DFT results

Compound; Method; Remark; 0 K thermochemical threshold energy [eV]
the gas-phase dissociative ionization e⁻ + SnMe2(OH)2 → SnMe2(OH)⁺ + OH + 2 e⁻; ωB97M-V//ωB97X-D3(BJ); not checked against measurements; 10.66